Computed values

Compound  Symmetry  measured  Method  Bulk elastic modulus [GPa]
Rb4MgCl6  R-3c  -  r2SCAN+rVV10  20
MgTiPt₂ intermetallic  Fm3̄m  -  r2SCAN meta-GGA  171
calcium copper platinum oxide (CaCu₃Pt₃O₈)  R3  -  r2SCAN meta-GGA  179
barium hafnium nitride (BaHfN₂)  P4/nmm  -  r2SCAN+rVV10  116
lanthanum scandium oxide (La₂Sc₂O)  P4/mmm  -  r2SCAN meta-GGA  61
iron gallium germanide (Fe₉GaGe₂)  P4/mmm  -  r2SCAN meta-GGA  163
Sr3Mg2As2Se2  R-3m  -  r2SCAN+rVV10  50
Sc₃SbTe  P4/nmm  -  r2SCAN meta-GGA  70
Mg2Zn2PBr5  P21/m  -  r2SCAN meta-GGA  29
rubidium scandium zirconium nitride (RbSc₄Zr₃N₈)  P6₃/mmc  -  r2SCAN meta-GGA  179
Ti₃CO  C2/c  -  r2SCAN meta-GGA  187
Si₄B₄O₇N₄H₂  C2  -  r2SCAN meta-GGA  50
MnSbS₂Br  C2/m  -  r2SCAN+U+rVV10  41
Mg₃Si₄O₁₀(O₂)  Cc  -  r2SCAN+rVV10  71
ZrSiSe  I4/mmm  ZrSiSe (tetragonal P4/nmm): bulk modulus = 80 GPa (298 K, Birch-Murnaghan fit, B0' = 16, high-pressure synchrotron XRD)  r2SCAN+rVV10  108
orthorhombic dicalcium silicide  -  -  r2SCAN meta-GGA  39